CHGNet 0.3.0 (machine-learned potential) predicts that a (001)-oriented reidite-type HfSiO4 surface (t_film = 10.5 Å) has a specific surface energy of 0.7 J/m2.
GGA-PBE predicts that a neutral vacant aluminum site in BaAlGe [P-6m2, hexagonal] (24 atoms per supercell, pure elements as reference) has a formation enthalpy of 0.9 eV.
PET-OMat-S (machine-learned potential) gives a (001)-oriented CoWP surface [Pnma, orthorhombic] (t_film = 6.7 Å) a specific surface energy of 2.4 J/m2.
HSE06@PBE predicts that a (001)-oriented rock-salt NaF surface [Fm-3m, cubic] (t_film = 9.4 Å) has a VBM depth below vacuum of 8.6 eV.
GGA-PBE gives a neutral vacant bismuth site in TlBi2 [P6/mmm, hexagonal] (36 atoms per supercell) a mean radial shift ⟨Δr⟩ of the defect's first neighbours (negative if inward) of -0.029 Å and a maximum host-atom displacement Δr_max of 0.161 Å.
GGA-PBE gives Mo2AsP [Pmc21] (remark: without LO-TO splitting) a highest-frequency Γ mode without LO–TO splitting of 373 cm⁻¹.
GGA-PBE predicts that HfZrO4 [Pban, orthorhombic] has a formation energy from the elements of -3.5 eV per atom.
r²SCAN predicts that a lead-on-germanium substitution (next to 6 Co and 3 Ti) in Ti3Co3Ge2Si [P3, trigonal] (sublattice concentration 1/6) has a ΔE_sub of 2.2 eV.
r2SCAN+D3(BJ) predicts that a neutral vacant sulfur site (next to 3 Hf) in HfNbS4 [P-3m1, trigonal] (24 atoms per supercell) has a density of states within about 0.4 eV of the Fermi energy of 0.495 states/eV per atom.
r²SCAN gives a neutral vacant silicon site (next to 2 C) in Si2CGe [Pmm2, orthorhombic] (32 atoms per supercell) a density of states within about 0.4 eV of the Fermi energy of 0.171 states/eV per atom.
LAK gives a neutral cobalt antisite on the manganese site in TiCo2Mn [Fm-3m, cubic] (32 atoms per supercell) (remark: doubtful) a density of states within about 0.4 eV of the Fermi energy of 0.344 states/eV per atom, a spin polarisation of the electronic states near the Fermi level of 65.55 %, a net spin magnetisation per cell of 37.89 μ_B and a maximum site-projected spin moment of 3.287 μ_B.
GGA-PBEsol gives a (100)-oriented In5Sb4Bi surface [Imm2, orthorhombic] (t_film = 7.0 Å) a mean NN distance of 2.833 Å, a distance between the top and bottom atomic planes of the slab of 5.335 Å and a minimum nearest-neighbour distance of 2.814 Å.
GGA-PBE predicts that a neutral vacant hafnium site (site 2 of 2) in Hf3Zr2N5 [C2/m, monoclinic] (30 atoms per supercell) has a density of states within about 0.4 eV of the Fermi energy of 0.237 states/eV per atom.
HSE06 predicts that an atomically thin sheet of Ge2Sc2Se5 [P-3m1, trigonal] (N = 2 layers) has a VBM depth below vacuum of 6.0 eV.
HSE06@PBE predicts that an atomically thin sheet of In2SeS [R3m, rhombohedral] (N = 4 layers) (remark: doubtful) has a VBM depth below vacuum of 6.3 eV.
GGA-PBE gives V substituting for Ti in Ba3HfTi2O9 [Pmm2] (1 in 4) a net spin magnetisation per cell of 1.002 μ_B.
HSE03 gives a germanium-on-indium substitution (next to 1 Ga and 3 S) in In3GaSe2S2 [P3m1, trigonal] (with 8.33% germanium) (remark: doubtful) a net spin magnetisation per cell of 0.493 μ_B and a maximum site-projected spin moment of 0.049 μ_B.
LDA gives a neutral vacant sulfur site (site 2 of 4) in SnGe3S4 [Pm, monoclinic] (32 atoms per supercell, pure elements as reference) (remark: doubtful: it includes the strain energy of another functional's geometry) a formation enthalpy of 2.7 eV.
GFN1-xTB (tight binding) predicts that Ga4SbAs3 [P-43m, cubic] has an empirically predicted hardness H_V of 3.804 GPa, a longitudinal sound velocity v_l (polycrystalline) of 4.205 km/s, a polycrystalline transverse sound velocity of 2.218 km/s and a Θ_D (elastic) of 251.3 K.
GGA-PBEsol predicts that ZnGeO3 [C2/m, monoclinic] has a volume of 11 A^3/atom.
GGA-PBEsol predicts that MgGeN2 [P3m1, trigonal] has an a of 3.213 Å, a lattice constant c of 5.383 Å, a D_calc of 4.311 g cm⁻³, a mean NN distance of 1.884 Å and a minimum nearest-neighbour distance of 1.774 Å. In experiments on MgGeN2 (Pna21), the density is 4.41 g/cm³ (X-ray density, X-ray powder diffraction).
GGA-PBE gives LaYO3 [C2/m, monoclinic] a calculated direct band gap of 4.213 eV.
PBE+D3(BJ) gives a neutral Sb-on-Se antisite in Sb2Se2Te [R-3m] (35-atom cell) a mean radial shift ⟨Δr⟩ of the defect's first neighbours (negative if inward) of -0.044 Å and a maximum host-atom displacement Δr_max of 0.105 Å.
PET-MAD-S 1.6 (machine-learned potential) gives an atomically thin sheet of InGaS2 [R3m, rhombohedral] (1-layer slab) (remark: doubtful: it includes the strain energy of another functional's geometry) a formation energy from the elements of -0.7 eV per atom.
PBE+D3(BJ) gives an atomically thin sheet of ZrSSe [P3m1, trigonal] (N = 2 layers) a mean NN distance of 2.598 Å, a vertical distance between the top and bottom atoms of 8.957 Å and an average interlayer distance d of 5.905 Å.
GGA-PBEsol predicts that Re2RuPtSi2 [Pmn21, orthorhombic] has an a of 3.943 Å, a length of lattice vector b of 5.851 Å, a lattice constant c of 7.091 Å, a D_calc of 14.71 g cm⁻³, a mean NN distance of 2.356 Å and a minimum nearest-neighbour distance of 2.321 Å.
LDA predicts that Pt2SSe3 [P2/m, monoclinic] has a density of states within about 0.4 eV of the Fermi energy of 0.189 states/eV per atom.
GGA-PBEsol gives a (100)-oriented Te8Se surface [C2, monoclinic] (t_film = 7.4 Å) a calculated direct band gap of 0.852 eV.
PET-OMat-S (machine-learned potential) predicts that a (100)-oriented CoCuSi2 surface [Pmn21, orthorhombic] (t_film = 6.8 Å) has a specific surface energy of 1.5 J/m2.
PBE0@PBE predicts that a (110)-oriented HfS2 surface [I-42d, tetragonal] (t_film = 7.8 Å) (remark: doubtful: the cells may differ in a second way, such as a distortion that only some of them made, so their differences needn't come from the stated change) has a calculated E_g of 3.6 eV. In the lab, bulk HfS2 (P-3m1) shows a band gap of 2.0 eV (indirect).
GGA-PBE gives a (11-20)-oriented LiPt surface [P-6m2, hexagonal] (t_film = 5.5 Å) a mean NN distance of 2.624 Å, a distance between the top and bottom atomic planes of the slab of 4.773 Å and a minimum nearest-neighbour distance of 2.551 Å.
mBJ gives AlBN2 [Pm, monoclinic] a calculated widest band gap in the vicinity of the Fermi level of 2.434 eV and a calculated E_gap (HOMO-LUMO) of 2.434 eV.